Calculated properties

With r2SCAN+rVV10, we obtain for Ru3AlSb4 (R-3m, #166) a formation energy of -0.13 eV/atom.
With r2SCAN+U, we obtain for Sr10Ni5O19 (Immm, #71) a formation energy of -2.23 eV/atom.
Calculations on Bi2S5 (C2, #5) with r²SCAN yield a calculated band gap of 1.07 eV.
Calculations on La2Tc3O9 (Pmma, #51) with HSE06 yield a density of 6.60 g/cm³ and an energy above competing phases of 36 meV/atom.
With r²SCAN, we obtain for FePdGa3 (P3m1, #156) a volume of 15.4 Å³/atom.
Calculations on Mn3Fe3Si2B (P-62m, #189) with r²SCAN yield a calculated band gap of 0.00 eV.
Calculations on Mg2MnH6 (Fm-3m, #225) (double counting: fixed, bands: r2scan, kelvin: 600) with r2SCAN+DMFT at 600 K with a fixed double counting, paramagnetic yield a paramagnet's gap by DMFT of 0.0 eV, a paramagnet's largest lasting local moment along one axis by DMFT of 1.01 μB and a largest instantaneous local moment along one axis by DMFT of 1.72 μB.
With r²SCAN, we obtain for AlSnF7 (P3121, #152) a formation energy of -3.15 eV/atom.
Calculations on In4BiSb3 (P2/m, #10) with r2SCAN+rVV10 yield a formation energy of -0.12 eV/atom.
With r2SCAN+rVV10, we obtain for ordered Sn0.5Si0.5O2 (Cmcm, #63) a formation energy of -2.39 eV/atom.
With r²SCAN, we obtain for the (101) face of iron mononitride (P42/mmc, #131) a work function of 5.34 eV.
With PBEsol+DMFT at 600 K, we obtain for Mg15Ni7Al8O15 (P4/mmm, #123) (double counting: following, bands: pbesol, kelvin: 600) a magnetic ions' share of the states at the poorer edge of the gap by DMFT, taken as 0 if there is no gap or a wide band sets it of 0.00 %.
Calculations on the (100) face of Ni2AlO4 (Fd-3m, #227) with r²SCAN yield a surface energy of 1.20 J/m2.
Calculations on CoNi2P (I-4, #82) with r2SCAN+rVV10 yield a largest atomic moment of 1.38 μB, a magnetisation of 0.00 T, a size of the spin polarisation at Fermi level of 0.00 % and a lead of parallel spins over the best other order of -23 meV per magnetic atom.
With r2SCAN+U, we obtain for CuCo3O4 (C2/m, #12) a formation energy of -1.09 eV/atom.
With r²SCAN, we obtain for Li7O2 (P21/m, #11) a magnetic moment of 0.00 μB/atom.
With r2SCAN+rVV10, we obtain for Li24Zr6O19(O2)5 (Cm) a volume of 9.4 Å³/atom.
Calculations on GdCrO4 (I41/amd) with r2SCAN+U yield a calculated band gap of 0.39 eV.
With r2SCAN+rVV10, we obtain for Ru3P4 (P21/m, #11) a formation energy of -0.57 eV/atom.
Calculations on Mo5N4 (P3m1, #156) with r²SCAN yield a magnetic moment of 0.00 μB/atom.
Calculations on K2SiB6As (R-3m, #166) with r²SCAN yield a density of 2.52 g/cm³, an energy above competing phases of 97 meV/atom and a cohesive energy of 4.77 eV/atom.
With r²SCAN, we obtain for SrCrCoPdP3 (P4mm, #99) a volume of 18.4 Å³/atom.
With r²SCAN, we obtain for Lu2RuO6 (P321) a density of 7.94 g/cm³, an energy above competing phases of 47 meV/atom, a cohesive energy of 6.10 eV/atom and a states at Fermi level of 0.41 per eV per atom.
Calculations on AlRh3O6 (R3, #146) with HSE06 yield a calculated least direct gap of 3.24 eV.
With r²SCAN, we obtain for SrZrSi (P21/m, #11) a formation energy of -0.59 eV/atom.
With r2SCAN+U, we obtain for NiMnO2 (Pnnm) a calculated least direct gap of 2.15 eV.
Calculations on Be4AlC2N (P63mc, #186) with the RPA on formation and cohesion (on r2SCAN's orbitals) yield a formation energy by the RPA of -0.61 eV per atom and a cohesive energy by the RPA of 4.98 eV per atom.
Calculations on Au2Al (Pnma, #62) with r²SCAN yield a density of 14.14 g/cm³, a cohesive energy of 3.80 eV/atom and a states at Fermi level of 0.195 per eV per atom.
With r²SCAN, we obtain for Zr4V3CrAs4 (Pmmm, #47) a bulk modulus of 139 GPa.
With r2SCAN+U, we obtain for cobalt(III) fluoride (C2/c, #15) a density of 3.42 g/cm³ and an energy above competing phases of 15 meV/atom. As measured, CoF3 (phase not stated) has a density of 3.88 g/cm³ (hexagonal crystals).
Calculations on TlFeTe2 (I-42d, #122) with HSE06 yield a calculated least direct gap of 1.13 eV and a calculated band gap with spin-orbit coupling of 0.90 eV. As measured, TlFeTe2 (phase not stated) has a band gap of 0.42 eV (electrical conductivity vs temperature).
With r²SCAN, we obtain for CaIn2TiO6 (Ibca, #73) a calculated band gap of 2.79 eV.